DFT results

orthorhombic Ag3NbSe2Te2 [Cmm2, No. 35] / DFT-r2SCAN / computed largest gap near E_F: 1.240 eV / computed occupied-unoccupied gap: 1.240 eV
(0 1 0)-oriented monoclinic Ti2VN3 surface [P21/m, No. 11], 8.8 Å thick film / MGGAC / density of states within about 0.2 eV of the Fermi energy: 0.405 states/eV per atom
trigonal ordered Hf0.8Zr0.2S1.8Te0.2 [P3m1, No. 156], neutral Hf-site vacancy (V_Hf) (site 1 of 4), supercell of 45 atoms / rMS-RPBEl / density of states within about 0.4 eV of the Fermi energy: 0.059 states/eV per atom
orthorhombic ordered MgS0.2Se0.8 [Immm, No. 71], substitutional As on the S site (As_S), 1 out of 7 / DFT-HSE06 / a-axis length: 3.849 Å / cell parameter along the b axis: 5.425 Å / c: 19.09 Å / ⟨d⟩ from the doped site to its 6 NNs: 2.742 Å / change in average atomic volume: 0.568 %
(11-20)-oriented hexagonal BaCdOPo surface [P63mc, No. 186], 4.5 Å thick film / DFT-r2SCAN / ionization potential: 4.68 eV
Ni5ZnAl2 [Cmmm], neutral Zn vacancy, 32-atom cell, from the pure elements / r2SCAN-L (remark: doubtful: it includes the strain energy of another functional's geometry) / E_form: 1.83 eV
hexagonal Co5Ge3 [P63/mcm, No. 193] / DFT-PBEsol / net magnetization: 0.34 Bohr magnetons per atom
BiInO3 [R3c], Tl substituting for In, 1 in 8 / DFT-r2SCAN / energy of substitution: 2.76 eV